Compound, Space group, System, Theory, Remark, Result
wurtzite ZnO, -, "missing Zn atom neighboring a Cu atom occupying a Zn lattice site, charge +1, spin 2, about C1 symmetry, nucleus: O with 1 Cu at 1.82 Å and 2 Zn at 1.95 Å, 1.82 Å from the atom with the most spin", r²SCAN on HSE06 geometries, the ground state is unsure; sensitive to the k-mesh; in a test radical the isotropic part was over 25% off the all-electron value, isotropic hyperfine parameter a for ¹⁷O -13.1 MHz; electron–nuclear dipolar coupling constant T for ¹⁷O (A∥ = A_iso + 2T) -10.7 MHz
α-quartz SiO2, P3221, "Mg on Si's site next to a vacancy of O, charge -1, spin 1/2, about C1 symmetry, nucleus: O with 1 Si at 1.55 Å and 1 Mg at 1.82 Å, 4.28 Å from the atom with the most spin", PBEsol on HSE06 geometries, -, isotropic hyperfine parameter a for ¹⁷O -2.75 MHz; electron–nuclear dipolar coupling constant T for ¹⁷O (A∥ = A_iso + 2T) -1.42 MHz; ¹⁷O nuclear quadrupole coupling e²Qq/h -2.30 MHz; Voronoi spin population of the atom 0.010 electrons
monoclinic HfO2, -, "Mo atom occupying a Hf lattice site, charge -2, spin 1, about C1 symmetry, nucleus: O with 3 Hf at 2.07 to 2.12 Å, 2.65 Å from the atom with the most spin", HSE, this charge is never the stable one, isotropic hyperfine parameter a for ¹⁷O -19.7 MHz; electron–nuclear dipolar coupling constant T for ¹⁷O (A∥ = A_iso + 2T) -2.80 MHz; ¹⁷O nuclear quadrupole coupling e²Qq/h 1.58 MHz; asymmetry parameter of the electric-field-gradient (EFG) tensor 0.43; Voronoi spin population of the atom 0.051 electrons; s-projected spin magnetization within the atom's PAW sphere 0.004 electrons
anatase TiO2, -, "Cu atom occupying a Ti lattice site, charge +1, spin 2, about Cs symmetry, nucleus: O with 1 Cu at 1.97 Å and 2 Ti at 2.09 to 2.28 Å, 1.97 Å from the atom with the most spin", PBEsol on HSE06 geometries, "a lower, rearranged state exists", isotropic hyperfine parameter a for ¹⁷O -18.2 MHz; electron–nuclear dipolar coupling constant T for ¹⁷O (A∥ = A_iso + 2T) -23.3 MHz; ¹⁷O nuclear quadrupole coupling e²Qq/h -9.45 MHz; Voronoi spin population of the atom 0.869 electrons
α-Al2O3, R-3c, "N atom occupying an O lattice site, charge 0, spin 1/2, about C2 symmetry, nucleus: O with 4 Al at 1.85 to 1.98 Å, 2.73 Å from the atom with the most spin, mean of 2 alike", HSE, -, isotropic hyperfine parameter a for ¹⁷O -2.07 MHz; electron–nuclear dipolar coupling constant T for ¹⁷O (A∥ = A_iso + 2T) -2.30 MHz; ¹⁷O nuclear quadrupole coupling e²Qq/h 2.49 MHz; asymmetry parameter of the electric-field-gradient (EFG) tensor 0.45; Voronoi spin population of the atom 0.011 electrons; p-projected spin magnetization within the atom's PAW sphere 0.009 electrons
ZnGaInO4, P2/m, "Rh atom occupying a Ga lattice site, Ga and Zn ordered in rows, charge +1, spin 1/2, about Cs symmetry, nucleus: O with 1 Rh at 1.86 Å and 2 Zn at 2.06 Å, 1.86 Å from the atom with the most spin", PBEsol on HSE06 geometries, -, isotropic hyperfine parameter a for ¹⁷O -6.69 MHz; electron–nuclear dipolar coupling constant T for ¹⁷O (A∥ = A_iso + 2T) -21.9 MHz; ¹⁷O nuclear quadrupole coupling e²Qq/h -8.09 MHz; Voronoi spin population of the atom 0.127 electrons
monoclinic ZrO2, P21/c, "interstitial C, charge +3, spin 1/2, about C1 symmetry, nucleus: O with 4 Zr at 2.12 to 2.27 Å, 3.02 Å from the atom with the most spin", HSE, this charge is never the stable one, isotropic hyperfine parameter a for ¹⁷O -5.59 MHz; electron–nuclear dipolar coupling constant T for ¹⁷O (A∥ = A_iso + 2T) -2.98 MHz; ¹⁷O nuclear quadrupole coupling e²Qq/h -0.76 MHz; asymmetry parameter of the electric-field-gradient (EFG) tensor 0.36; Voronoi spin population of the atom 0.019 electrons; s-projected spin magnetization within the atom's PAW sphere 0.001 electrons
ZrSiO4, I4_1/amd, "missing Zr atom, charge -3, spin 1/2, about Cs symmetry, nucleus: O with 1 Si at 1.61 Å and 2 Zr at 2.15 to 2.30 Å, 2.73 Å from the atom with the most spin, mean of 2 alike", DD-PBE0 on HSE06 geometries, this charge is never the stable one; the state is in doubt, isotropic hyperfine parameter a for ¹⁷O -1.22 MHz; electron–nuclear dipolar coupling constant T for ¹⁷O (A∥ = A_iso + 2T) -4.26 MHz; ¹⁷O nuclear quadrupole coupling e²Qq/h -2.80 MHz; Voronoi spin population of the atom 0.021 electrons
B1 MgO, -, "missing O atom, charge +1, spin 1/2, about Oh symmetry, nucleus: O with 6 Mg at 2.08 to 2.14 Å, 2.08 Å from the atom with the most spin, mean of 12 alike", DD-PBE0 on HSE06 geometries, -, isotropic hyperfine parameter a for ¹⁷O -14.0 MHz; electron–nuclear dipolar coupling constant T for ¹⁷O (A∥ = A_iso + 2T) -2.92 MHz; ¹⁷O nuclear quadrupole coupling e²Qq/h -0.56 MHz; Voronoi spin population of the atom 0.019 electrons
ZrHfO4, Pc, "Ga atom occupying a Hf lattice site, polar orthorhombic phase, Hf and Zr in alternate (001) planes, charge 0, spin 1/2, about C1 symmetry, nucleus: O with 1 Hf at 2.03 Å, 1 Ga at 2.05 Å and 1 Zr at 2.15 Å, 2.55 Å from the atom with the most spin", r²SCAN on HSE06 geometries, "a lower, rearranged state exists; in a test radical the isotropic part was over 25% off the all-electron value", isotropic hyperfine parameter a for ¹⁷O -18.6 MHz; electron–nuclear dipolar coupling constant T for ¹⁷O (A∥ = A_iso + 2T) -18.0 MHz
bixbyite In2O3, Ia-3, "Fe on In's site, charge 0, spin 5/2, on the In site with 6 O at a mean 2.19 Å, about C2 symmetry, nucleus: O with 1 Fe at 2.02 Å and 3 In at 2.21 to 2.24 Å, 2.02 Å from the atom with the most spin, mean of 2 alike", DD-PBE0 on HSE06 geometries, -, isotropic hyperfine parameter a for ¹⁷O -11.5 MHz; electron–nuclear dipolar coupling constant T for ¹⁷O (A∥ = A_iso + 2T) -2.55 MHz; ¹⁷O nuclear quadrupole coupling e²Qq/h 1.66 MHz; Voronoi spin population of the atom 0.119 electrons
hafnon (HfSiO4), -, "missing O atom neighboring a N atom occupying an O lattice site, charge +2, spin 1/2, about Cs symmetry, nucleus: O with 1 Si at 1.63 Å and 2 Hf at 2.13 to 2.28 Å, 2.9 Å from the atom with the most spin, mean of 2 alike", HSE, -, isotropic hyperfine parameter a for ¹⁷O -1.59 MHz; electron–nuclear dipolar coupling constant T for ¹⁷O (A∥ = A_iso + 2T) -2.08 MHz; ¹⁷O nuclear quadrupole coupling e²Qq/h -3.14 MHz; asymmetry parameter of the electric-field-gradient (EFG) tensor 0.76; Voronoi spin population of the atom 0.010 electrons; p-projected spin magnetization within the atom's PAW sphere 0.009 electrons